First-principles data

Q: What does r2SCAN give for Ga3RuScY2Ge2 (space group #38)?
A: The reflectance (450 nm) is 54 %, the reflectance (550 nm) is 47 %, the reflectance (633 nm) is 48 % and the reflectance (650 nm) is 49 %.

Q: What does r2SCAN give for Ca3Cu4Ge4 (space group Immm)?
A: The reflectance (450 nm) is 42 %, the reflectance (550 nm) is 35 %, the reflectance (633 nm) is 37 % and the reflectance (650 nm) is 37 %.

Q: What does r2SCAN give for AlBeB (space group #216)?
A: The reflectance (450 nm) is 39 %, the reflectance (550 nm) is 35 %, the reflectance (633 nm) is 33 % and the reflectance (650 nm) is 33 %.

Q: What does r2SCAN give for ZrMgLa2O (space group #123)?
A: The reflectance (450 nm) is 57 %, the reflectance (550 nm) is 62 %, the reflectance (633 nm) is 55 % and the reflectance (650 nm) is 54 %.

Task: estimate the r2SCAN result for Mg2Pt9Zn (space group P4/mmm).
Answer: reflectance (450 nm) 65 %, reflectance (550 nm) 66 %, reflectance (633 nm) 63 % and reflectance (650 nm) 64 %

Task: estimate the r2SCAN result for Os3PuB2 (space group #191).
Answer: reflectance (450 nm) 44 %, reflectance (550 nm) 44 %, reflectance (633 nm) 52 % and reflectance (650 nm) 53 %

Q: What does r2SCAN give for La2Pd5Sn (space group I4mm)?
A: The reflectance (450 nm) is 43 %, the reflectance (550 nm) is 49 %, the reflectance (633 nm) is 52 % and the reflectance (650 nm) is 54 %.

Task: estimate the r2SCAN result for BaSr2Au4 (space group Immm).
Answer: reflectance (450 nm) 43 %, reflectance (550 nm) 46 %, reflectance (633 nm) 45 % and reflectance (650 nm) 46 %

Task: estimate the r2SCAN result for Ca2MgCu3As4 (space group P-4m2).
Answer: reflectance (450 nm) 41 %, reflectance (550 nm) 39 %, reflectance (633 nm) 32 % and reflectance (650 nm) 31 %

Task: estimate the r2SCAN result for In2Pd9Ca (space group #123).
Answer: reflectance (450 nm) 60 %, reflectance (550 nm) 58 %, reflectance (633 nm) 58 % and reflectance (650 nm) 58 %

Q: What does r2SCAN give for ZnAuPdBa (space group #160)?
A: The reflectance (450 nm) is 42 %, the reflectance (550 nm) is 53 %, the reflectance (633 nm) is 59 % and the reflectance (650 nm) is 60 %.

Q: What does r2SCAN give for RuFe3Nb2 (space group #194)?
A: The reflectance (450 nm) is 58 %, the reflectance (550 nm) is 61 %, the reflectance (633 nm) is 62 % and the reflectance (650 nm) is 63 %.

Task: estimate the r2SCAN result for Zn8Rh2Mg (space group #12).
Answer: reflectance (450 nm) 53 %, reflectance (550 nm) 55 %, reflectance (633 nm) 61 % and reflectance (650 nm) 62 %

Q: What does r2SCAN give for Al5GaZn (space group #123)?
A: The reflectance (450 nm) is 86 %, the reflectance (550 nm) is 84 %, the reflectance (633 nm) is 81 % and the reflectance (650 nm) is 81 %.

Task: estimate the r2SCAN result for ZnCuSc2 (space group #123).
Answer: reflectance (450 nm) 42 %, reflectance (550 nm) 41 %, reflectance (633 nm) 44 % and reflectance (650 nm) 45 %

Task: estimate the r2SCAN result for Au3IrSr2Ge4 (space group #115).
Answer: reflectance (450 nm) 42 %, reflectance (550 nm) 50 %, reflectance (633 nm) 61 % and reflectance (650 nm) 63 %

Q: What does r2SCAN give for Co2BaGeP (space group #107)?
A: The reflectance (450 nm) is 33 %, the reflectance (550 nm) is 41 %, the reflectance (633 nm) is 46 % and the reflectance (650 nm) is 47 %.

Q: What does r2SCAN give for Sn8In3Ba3 (space group #71)?
A: The reflectance (450 nm) is 60 %, the reflectance (550 nm) is 62 %, the reflectance (633 nm) is 65 % and the reflectance (650 nm) is 66 %.

Task: estimate the r2SCAN result for In2Pd4YCa (space group #187).
Answer: reflectance (450 nm) 43 %, reflectance (550 nm) 45 %, reflectance (633 nm) 60 % and reflectance (650 nm) 64 %

Task: estimate the r2SCAN result for Co2CaSiC (space group #63).
Answer: reflectance (450 nm) 48 %, reflectance (550 nm) 53 %, reflectance (633 nm) 49 % and reflectance (650 nm) 48 %

Task: estimate the r2SCAN result for Ga2In3Ca2 (space group #12).
Answer: reflectance (450 nm) 65 %, reflectance (550 nm) 68 %, reflectance (633 nm) 69 % and reflectance (650 nm) 69 %

Q: What does r2SCAN give for Sc8As3P3S (space group #166)?
A: The reflectance (450 nm) is 37 %, the reflectance (550 nm) is 38 %, the reflectance (633 nm) is 38 % and the reflectance (650 nm) is 37 %.

Task: estimate the r2SCAN result for Al3Y2Si (space group #25).
Answer: reflectance (450 nm) 49 %, reflectance (550 nm) 54 %, reflectance (633 nm) 59 % and reflectance (650 nm) 59 %

Task: estimate the r2SCAN result for Ca2ZrIr4Ga3 (space group P-4m2).
Answer: reflectance (450 nm) 43 %, reflectance (550 nm) 50 %, reflectance (633 nm) 53 % and reflectance (650 nm) 53 %

Q: What does r2SCAN give for RhRuZrMg (space group #99)?
A: The reflectance (450 nm) is 46 %, the reflectance (550 nm) is 48 %, the reflectance (633 nm) is 47 % and the reflectance (650 nm) is 48 %.

Task: estimate the r2SCAN result for RhNb2Ti2 (space group #139).
Answer: reflectance (450 nm) 54 %, reflectance (550 nm) 62 %, reflectance (633 nm) 65 % and reflectance (650 nm) 66 %

Q: What does r2SCAN give for Y2NiN2 (space group I4/mmm)?
A: The reflectance (450 nm) is 26 %, the reflectance (550 nm) is 25 %, the reflectance (633 nm) is 28 % and the reflectance (650 nm) is 31 %.

Task: estimate the r2SCAN result for Al2Pt3Y (space group #194).
Answer: reflectance (450 nm) 43 %, reflectance (550 nm) 41 %, reflectance (633 nm) 51 % and reflectance (650 nm) 53 %

Task: estimate the r2SCAN result for SnGaMg4 (space group #12).
Answer: reflectance (450 nm) 82 %, reflectance (550 nm) 80 %, reflectance (633 nm) 74 % and reflectance (650 nm) 72 %

Q: What does r2SCAN give for Ag2IrY3 (space group #65)?
A: The reflectance (450 nm) is 36 %, the reflectance (550 nm) is 43 %, the reflectance (633 nm) is 51 % and the reflectance (650 nm) is 51 %.

Q: What does r2SCAN give for BiInO2 (space group P63/mmc)?
A: The reflectance (450 nm) is 50 %, the reflectance (550 nm) is 30 %, the reflectance (633 nm) is 54 % and the reflectance (650 nm) is 58 %.

Task: estimate the r2SCAN result for Ni2Ca2Si (space group #15).
Answer: reflectance (450 nm) 49 %, reflectance (550 nm) 54 %, reflectance (633 nm) 58 % and reflectance (650 nm) 59 %